Simulation summary

[DFT (LDA)] Ga4Al4TeSe3S4 (space group P3m1) (remark: doubtful: it includes the strain energy of another functional's geometry): energy of mixing ΔE_mix (reference states: GaAlTeS and GaAlSeS, both in space group P3m1) = 0.985 meV per atom
[hybrid DFT (HSE06)] Si8CGe7 (space group Cm), neutral Si vacancy (V_Si) (site 5 of 6), 32-atom supercell, referenced to the pure elements (remark: doubtful: it includes the strain energy of another functional's geometry): formation energy E_f = 2.47 eV
[hybrid DFT (HSE06)] La3As2S (space group P-3m1) (remark: doubtful: it includes the strain energy of another functional's geometry): E_form = -2.03 eV/atom
[DFT-PBEsol] Al2CaB2O7 (space group R32), In dopant on an Al site (In_Al), 1/8 substitution: ΔE_sub = 4.53 eV
[DFT (r2SCAN)] MnMgF4(110) surface (space group C2/c), 9.2-Å-thick slab: electron affinity (EA) = 2.27 eV
[DFT (r2SCAN)] KIO2F2 (space group Pca21), (100) surface, 12.4 Å film: E_surf = 0.26 J/m^2
[rMS-RPBEl] FeNaK2O3 (space group Cmme), S dopant on an O site (S_O) (next to 1 Fe), 1/12 substitution (remark: doubtful: it includes the strain energy of another functional's geometry): ΔE_sub = 1.13 eV
[hybrid DFT (HSE06)] CuSbTe (space group P2_13), I dopant on a Te site (I_Te), 1/8 substitution: average DOS within approximately ±0.4 eV of the Fermi level = 0.478 states/eV per atom
[DFT-PBEsol] Hf5MgN6 (space group C2/m): E_form = -1.89 eV/atom
[DFT-PBEsol] NbTa2P3, thin (10-10)-oriented layer, ~10 Å slab cut parallel to {11-20} of the hexagonal parent structure, with W occupying the outermost Ta sites: average nearest-neighbour interatomic distance = 2.457 Å, separation of the outermost nuclei along the surface normal = 8.347 Å, substituent–host nearest-neighbor distance in the film = 2.386 Å
[DFT-PBEsol] ZnLaPS(11-20) surface (space group R-3m), 10.8-Å-thick slab: electron affinity (EA) = 3.13 eV
[r²SCAN+D3(BJ)] GaAlAu2Ge2Se8 (space group C2) (remark: doubtful): directional harmonic mean hole mass ⟨1/mh*⟩⁻¹ = 1.313 mₑ
[SevenNet-l3i5 (machine-learned potential)] SrGe2P2 (space group R-3m), S dopant on a P site (S_P), 1/14 substitution (remark: doubtful: it includes the strain energy of another functional's geometry): ΔE_sub = -0.84 eV
[SOGGA11] Cr5RbS8 (space group C2/m) (remark: doubtful: it includes the strain energy of another functional's geometry): E_form = -0.72 eV/atom
[HSE12s] Ti3NbHfC5(110) surface (space group I4mm), 4.4-Å-thick slab: work function Φ = 3.39 eV
[DFT-PBEsol] Cu3Au (space group P6_3/mmc), Co dopant on a Cu site (Co_Cu), 1/18 substitution (remark: doubtful): average DOS within approximately ±0.4 eV of the Fermi level = 0.441 states/eV per atom, total spin moment ms of the cell = 1.139 Bohr magnetons
[DFT (r2SCAN)] GaFe5 (space group C2/m), Zn dopant on a Ga site (Zn_Ga), 1/4 substitution: average DOS within approximately ±0.4 eV of the Fermi level = 0.538 states/eV per atom, DOS spin polarization near EF = -38.35 %, total spin moment ms of the cell = 52.32 Bohr magnetons, maximum local spin moment = 2.831 Bohr magnetons
[DD-RSH-CAM] HfCuKS3 (space group Cmcm), neutral Cu vacancy (V_Cu), simulation box of 36 atoms (remark: doubtful): total spin moment ms of the cell = 1 Bohr magnetons
[BEEF-vdW] Ga2Cd2ZnLa2 (space group Cm) (remark: doubtful: it includes the strain energy of another functional's geometry): E_form = -0.42 eV/atom
[r²SCAN+SOC] ZnCu2Au(100) surface (space group I4/mmm), 5.6-Å-thick slab: E_surf = 1.39 J/m^2
[hybrid DFT (HSE06)] Zr4GeC2S(11-20) surface (space group P-6m2), 6.7-Å-thick slab: computed band gap = 0.00 eV
[DFT-PBEsol] WK2Cl4Br2 (space group I4/m), neutral Cu interstitial defect (Cu_i), simulation box of 36 atoms (remark: doubtful): DOS spin polarization near EF = 1.87 %, total spin moment ms of the cell = 0.197 Bohr magnetons
[hybrid DFT (HSE06)] NiPt3Co2 (space group P-3), neutral Pt vacancy (V_Pt), 36-atom supercell, referenced to the pure elements (remark: doubtful: it includes the strain energy of another functional's geometry): formation energy E_f = 0.68 eV
[DFT (LDA)] MoZrTi2Se8 (space group C2/m), freestanding sheet, 2-layer: computed band gap = 0.00 eV
[hybrid DFT (HSE06)] PbSr2Ge2(100) surface (space group Cmmm), 6.0-Å-thick slab: average DOS within approximately ±0.2 eV of the Fermi level = 0.665 states/eV per atom
[hybrid DFT (HSE06)] K2PtAs2 (space group C2/c), neutral As interstitial, 30-atom cell (remark: doubtful): computed largest energy gap near the Fermi level = 0.506 eV
[r²SCAN+rVV10] Pd3MnCa2As4 (space group P-4m2), neutral antisite Pd on the As sublattice (Pd_As) (site 2 of 3), 30-atom supercell, referenced to the pure elements (remark: doubtful: it includes the strain energy of another functional's geometry): formation energy E_f = 0.40 eV
[hybrid DFT (HSE06)] W2VNb (space group F-43m), neutral vanadium vacancy (Vac_V), simulation box of 32 atoms: average DOS within approximately ±0.4 eV of the Fermi level = 0.674 states/eV per atom
[hybrid DFT (HSE06)] Pd3La2MgAs4 (space group P-4m2): average DOS within approximately ±0.4 eV of the Fermi level = 0.274 states/eV per atom
[DFT (r2SCAN)] Co2VMg(110) surface (space group P4/mmm), 6.1-Å-thick slab (remark: doubtful): average nearest-neighbour interatomic distance = 2.441 Å, height difference between the highest and lowest nuclei in the film = 4.607 Å, shortest interatomic distance = 2.299 Å
[HSEsol] CoTa4P(101) surface (space group P4/mcc), 3.8-Å-thick slab: computed band gap = 0.00 eV
[DFT-PBEsol] Hf8AgAu7In8 (space group P-4m2), far pair: pair interaction energy E_int (negative values indicate attraction) = -0.002 eV